Benchmark for Cs2CrCl4 (I4/mmm)

Lattice constant a: calculated: PBEsol 5.029 Å | experiment: 5.215 Å (tetragonal)
Lattice constant c: calculated: PBEsol 16.45 Å | experiment: 16.46 Å (tetragonal)